We ran r2SCAN on the Σ41 (443)[1-10] symmetric tilt grain boundary in fcc Cu (remark: a lower structure may exist; may depend on the cell's size) and found that its closest Cu-Cu approach is 2.36 Å.